DFT results

SOGGA predicts that a neutral missing Pt atom (5-fold site) in tetragonal In1 La2 Pt3 Si4 in P-4m2, #115 (30-atom cell) has a near-Fermi-level density of states (DOS, window half-width ≈ 0.4 eV) of 0.363 states/eV per atom. r²SCAN gives a neutral Ca interstitial in Ca3Mg3In8 in C2/m (28-atom cell) a near-Fermi-level density of states (DOS, window half-width ≈ 0.4 eV) of 0.361 states/eV per atom. r²SCAN gives a neutral missing Nb atom in cubic Mo1 Nb6 Sn1 in Pm-3, #200 (32-atom cell) a near-Fermi-level density of states (DOS, window half-width ≈ 0.4 eV) of 0.810 states/eV per atom. vdW-DF3-opt1 gives BaRh2P2 in I4/mmm a near-Fermi-level density of states (DOS, window half-width ≈ 0.4 eV) of 0.678 states/eV per atom. GGA-PBEsol gives orthorhombic O8 Ti1 V3 in Immm, #71 a near-Fermi-level density of states (DOS, window half-width ≈ 0.4 eV) of 0.497 states/eV per atom, a spin polarization near the Fermi level of 76.03 %, a max. atomic spin moment ms of 0.995 Bohr magnetons and a mixing enthalpy with respect to P42/mnm VO2 and P42/mnm TiO2 of 17.99 meV atom⁻¹. HSE06 gives Ag substituting for In in Ti2In in I4/mmm (1 in 9) a near-Fermi-level density of states (DOS, window half-width ≈ 0.4 eV) of 0.584 states/eV per atom. GGA-PBEsol gives a neutral missing Co atom in tetragonal Co1 Mn1 Zn2 in P4mm, #99 (32-atom cell) (remark: doubtful: it relaxed to a cell whose proportions differ from the given one's by over 8%) a near-Fermi-level density of states (DOS, window half-width ≈ 0.4 eV) of 0.627 states/eV per atom, a total spin moment per cell of 0.001 Bohr magnetons and a max. atomic spin moment ms of 2.426 Bohr magnetons. r2SCAN+rVV10 gives trigonal Au1 Ni1 Sb1 Sn1 in P3m1, #156 a near-Fermi-level density of states (DOS, window half-width ≈ 0.4 eV) of 0.406 states/eV per atom. HSEsol gives a neutral missing Sn atom (site 2 of 3) in tetragonal Sn3 Sr2 Zn5 in P4mm, #99 (30-atom cell) a near-Fermi-level density of states (DOS, window half-width ≈ 0.4 eV) of 0.277 states/eV per atom. vdW-DF3-opt2 predicts that tetragonal As1 Sc4 Te3 in I4/mmm, #139 has a near-Fermi-level density of states (DOS, window half-width ≈ 0.4 eV) of 0.613 states/eV per atom. HSE06 predicts that W-site Mn in hexagonal Al5 W1 in P6_322, #182 (1 in 6) has a near-Fermi-level density of states (DOS, window half-width ≈ 0.4 eV) of 0.171 states/eV per atom. HSE06+D3(BJ) gives neutral interstitial Nb in trigonal Nb1 S7 Te1 W3 in P3m1, #156 (36-atom cell) a near-Fermi-level density of states (DOS, window half-width ≈ 0.4 eV) of 0.253 states/eV per atom. GGA-PBEsol gives vanadium-site Ti (site 2 of 2) in hexagonal V2 Zr1 in P6_3/mmc, #194 (1 in 24) a near-Fermi-level density of states (DOS, window half-width ≈ 0.4 eV) of 1.586 states/eV per atom. GGA-PBEsol predicts that a neutral missing Pd atom in tetragonal Lu1 Pd2 Si2 in I4/mmm, #139 (25-atom cell) has a near-Fermi-level density of states (DOS, window half-width ≈ 0.4 eV) of 0.471 states/eV per atom. HSE06 gives Ti-site W (site 2 of 2) in orthorhombic N1 Te1 Ti3 in Cmcm, #63 (1 in 18) a near-Fermi-level density of states (DOS, window half-width ≈ 0.4 eV) of 0.450 states/eV per atom. r2SCAN+rVV10 predicts that a neutral missing C atom (next to 6 Cr) in rhombohedral C3 Cr2 N1 Ti2 in R-3m, #166 (32-atom cell) has a near-Fermi-level density of states (DOS, window half-width ≈ 0.4 eV) of 0.461 states/eV per atom, a spin polarization near the Fermi level of 30.86 %, a total spin moment per cell of 12.18 Bohr magnetons and a max. atomic spin moment ms of 1.874 Bohr magnetons. GGA-PBEsol gives an ultrathin sheet of F3 O1 W1 a near-Fermi-level density of states (DOS, window half-width ≈ 0.4 eV) of 0.576 states/eV per atom. r²SCAN predicts that trigonal Al2 Hf1 Ti3 in P-3m1, #164 has a near-Fermi-level density of states (DOS, window half-width ≈ 0.4 eV) of 0.920 states/eV per atom. rev-vdW-DF2 predicts that trigonal Mo1 Te4 Ti1 in P-3m1, #164 has a near-Fermi-level density of states (DOS, window half-width ≈ 0.4 eV) of 0.424 states/eV per atom. rev-vdW-DF2 predicts that S-site I (next to 1 Ca and 3 Mo) in Chevrel phase CaMo6S8 (6.25% I) has a near-Fermi-level density of states (DOS, window half-width ≈ 0.4 eV) of 0.452 states/eV per atom. HSEsol predicts that cubic Al15 Rh16 Sb1 in Fm-3m, #225 has a near-Fermi-level density of states (DOS, window half-width ≈ 0.4 eV) of 0.353 states/eV per atom. HSE06 gives Mo-site Zn in rhombohedral Al5 Mo1 in R-3c, #167 (25% Zn) a near-Fermi-level density of states (DOS, window half-width ≈ 0.4 eV) of 0.296 states/eV per atom. GGA-PBEsol gives a neutral missing Mo atom in monoclinic C3 Mo2 Si1 Ti6 in C2, #5 (24-atom cell) a near-Fermi-level density of states (DOS, window half-width ≈ 0.4 eV) of 0.777 states/eV per atom. LDA predicts that a neutral In vacancy (next to 2 As and 2 N) in In2Al2NAs3 in Amm2 (32-atom cell) has a near-Fermi-level density of states (DOS, window half-width ≈ 0.4 eV) of 0.337 states/eV per atom. GFN1-xTB (tight binding) predicts that a neutral Cu vacancy in Zr2CuS4 in I41/amd (28-atom cell) has a near-Fermi-level density of states (DOS, window half-width ≈ 0.4 eV) of 1.705 states/eV per atom. r2SCAN+SOC gives a neutral missing La atom in tetragonal La2 Ni4 P3 in I-4m2, #119 (36-atom cell) a near-Fermi-level density of states (DOS, window half-width ≈ 0.4 eV) of 0.518 states/eV per atom. rSCAN predicts that orthorhombic Mo1 Si1 Zr1 in Pnma, #62 has a near-Fermi-level density of states (DOS, window half-width ≈ 0.4 eV) of 0.439 states/eV per atom. WC predicts that Ti substituting for Sc in ScPdNiGa in F-43m (1 in 8) has a near-Fermi-level density of states (DOS, window half-width ≈ 0.4 eV) of 0.611 states/eV per atom. r²SCAN predicts that NaCl-type ScS has a near-Fermi-level density of states (DOS, window half-width ≈ 0.4 eV) of 0.522 states/eV per atom. optB86b-vdW predicts that rhombohedral Co1 Fe6 Ge1 in R-3m, #166 has a near-Fermi-level density of states (DOS, window half-width ≈ 0.4 eV) of 0.809 states/eV per atom, a spin polarization near the Fermi level of -29.41 % and a max. atomic spin moment ms of 2.469 Bohr magnetons. HSE06 predicts that V substituting for Ti in TiIr3 in P63/mmc (1 in 6) has a near-Fermi-level density of states (DOS, window half-width ≈ 0.4 eV) of 0.526 states/eV per atom. r²SCAN predicts that neutral La on the Ag site in tetragonal Ag2 La5 Zn1 in I4/mcm, #140 (32-atom cell) has a near-Fermi-level density of states (DOS, window half-width ≈ 0.4 eV) of 1.066 states/eV per atom.